First-principles data

yttrium scandium germanide (Y₂ScGe₂) in P4/mbm, (100) slab, thickness t = 3.6 Å
functional: GGA-PBEsol
surface formation energy: 1.67 J/m²

Ta3NbC2N2 in P-6m2, neutral C vacancy, 32-atom cell, from the pure elements
functional: GGA-PBEsol
E_f: 1.43 eV